FePt2Hg (space group P4/mmm); PBE; density of states within about 0.2 eV of the Fermi level: 0.632 states/eV per atom; mean Fermi velocity: 4.588 10⁵ m/s; spin polarisation near the Fermi level: -52.05 %; shear modulus (Hill average): 41.83 GPa; Young's modulus (Hill average): 115.4 GPa; elastic constant C11: 245.7 GPa
PdPt (space group P4/nmm), (100) slab, 4.1 Å film; r2SCAN; density of states within about 0.2 eV of the Fermi level: 2.283 states/eV per atom
InCu3O2 (space group R-3m); PBE (remark: doubtful); density of states within about 0.2 eV of the Fermi level: 0.053 states/eV per atom
Hg2In (space group I4/mmm), (100) slab, 9.2 Å film; PBE+D3; density of states within about 0.2 eV of the Fermi level: 0.381 states/eV per atom
CoFe (space group P-6m2), (11-20) surface, 6.2 Å film; PBE (remark: not the ground state; doubtful); density of states within about 0.2 eV of the Fermi level: 1.098 states/eV per atom; spin polarisation near the Fermi level: -72.53 %
Hf2Si (space group I4/mcm), (100) slab, 9.7 Å film; PBE; density of states within about 0.2 eV of the Fermi level: 0.692 states/eV per atom
hexagonal FeGe (space group P6/mmm), (10-10) surface, 10.0 Å film; PBE; density of states within about 0.2 eV of the Fermi level: 0.621 states/eV per atom; spin polarisation near the Fermi level: -27.77 %; largest spin moment on one atom: 2.092 μB
CoCuAl3 (space group P3m1); PBEsol; density of states within about 0.2 eV of the Fermi level: 0.275 states/eV per atom; shear modulus (Hill average): 86.03 GPa; Young's modulus (Hill average): 211.6 GPa; elastic constant C11: 239.4 GPa; elastic constant C12: 81.82 GPa; elastic constant C13: 61.60 GPa
ScVMnCo (space group P4mm), (110) surface, 6.2 Å film; PBEsol (remark: doubtful); density of states within about 0.2 eV of the Fermi level: 1.290 states/eV per atom
Pd5AlI2 (space group I4/mmm), 2D sheet, 2 layers; PBE+D3(BJ); density of states within about 0.2 eV of the Fermi level: 0.435 states/eV per atom
Ba3LaAs2 (space group Immm), (100) slab, 9.3 Å film; r2SCAN (remark: doubtful); density of states within about 0.2 eV of the Fermi level: 0.654 states/eV per atom
L12 Sc3In, (111) slab, 7.7 Å film; PBEsol; density of states within about 0.2 eV of the Fermi level: 1.643 states/eV per atom
Ti2Mo3 (space group C2/m), (100) surface, 19.0 Å film; PBE; density of states within about 0.2 eV of the Fermi level: 1.064 states/eV per atom
W2GeSi3 (space group Amm2), (010) surface, 9.2 Å film; PBEsol (remark: doubtful); density of states within about 0.2 eV of the Fermi level: 0.508 states/eV per atom
ordered CdS0.5Se0.5 (space group R-3m); PW91 (remark: doubtful); density of states within about 0.2 eV of the Fermi level: 0.102 states/eV per atom
RuP (space group Pnma), (100) surface, 11.0 Å film; LDA; density of states within about 0.2 eV of the Fermi level: 0.720 states/eV per atom
PtCu3 (space group Pm-3m), (111) surface, 10.8 Å film; PBEsol; density of states within about 0.2 eV of the Fermi level: 0.401 states/eV per atom
TiTaO4 (space group I-4m2), (100) slab, 3.9 Å film; PBE; density of states within about 0.2 eV of the Fermi level: 0.470 states/eV per atom; spin polarisation near the Fermi level: 51.76 %; largest spin moment on one atom: 0.296 μB
PdNi4 (space group C2/m); PBEsol; density of states within about 0.2 eV of the Fermi level: 1.662 states/eV per atom; spin polarisation near the Fermi level: -80.01 %; largest spin moment on one atom: 0.669 μB
Heusler LuAu2In, (110) slab, 4.9 Å film; PBE; density of states within about 0.2 eV of the Fermi level: 0.541 states/eV per atom
PbO-type FeTe, 2D sheet, 1 layer; rev-vdW-DF2 (remark: doubtful: the average over energy may be far from the value at the Fermi level itself, and can even change the other way); density of states within about 0.2 eV of the Fermi level: 0.606 states/eV per atom
GeSiCSn (space group P3m1), (11-20) slab, 5.6 Å film; PBE; density of states within about 0.2 eV of the Fermi level: 0.432 states/eV per atom
dhcp Al, (0001) slab, 4.7 Å film; LDA (remark: doubtful); density of states within about 0.2 eV of the Fermi level: 0.470 states/eV per atom
SnCuO2 (space group P4mm), 2D sheet, 2 layers; PBE+D3(BJ) (remark: doubtful); density of states within about 0.2 eV of the Fermi level: 0.305 states/eV per atom
InAlSe2Te (space group Cm); LDA; density of states within about 0.2 eV of the Fermi level: 0.155 states/eV per atom
Pd3In, (100) film, about 8 Å thick ({110} on the underlying tetragonal axes); PBE; density of states within about 0.2 eV of the Fermi level: 0.508 states/eV per atom
Co3NiSi2 (space group P21/m), (010) slab, 7.3 Å film; revPBE; density of states within about 0.2 eV of the Fermi level: 1.272 states/eV per atom
YTaGa6 (space group I4mm), (100) slab, 10.0 Å film; PBE; density of states within about 0.2 eV of the Fermi level: 0.448 states/eV per atom
ordered Zr0.5Ti0.5Si, slab cut parallel to the (100) plane, about 7 Å thick (on the ordered crystal's own axes), with Ta for the outermost Ti; PBE (remark: doubtful: the average over energy may be far from the value at the Fermi level itself, and can even change the other way); density of states within about 0.2 eV of the Fermi level: 0.638 states/eV per atom
Ca2N, slab cut parallel to the (11-20) plane, about 9 Å thick; PBEsol; density of states within about 0.2 eV of the Fermi level: 0.345 states/eV per atom
3R-NbS2, 2D sheet, 2 layers; r2SCAN+D3(BJ); density of states within about 0.2 eV of the Fermi level: 0.923 states/eV per atom
HfSiTe (space group P4/nmm), (100) slab, 7.3 Å film; WC (remark: doubtful); density of states within about 0.2 eV of the Fermi level: 0.393 states/eV per atom